Simulation summary

- bare TiO2 anatase (101) surface, surface Ti atom (bonded to 3 O, and to N of the adsorbate; 0.9 Å above the adsorbate-free surface's top heavy atom) beside the adsorbed product of the step Hf(NMe2)3* → Hf(NMe2)2* + NMe2* (earlier: Hf(NMe2)4 dissociates at its bond to NMe2), coverage 0.86 per nm²: r2SCAN ΔSCF on r2SCAN+rVV10 geometries (remark: its lab check passed, but had no case like this; the product may have lower forms; less sure for a transition metal in a compound) initial-state part of the Ti 2p3/2 shift (relative to the substrate's own line) -1.36 eV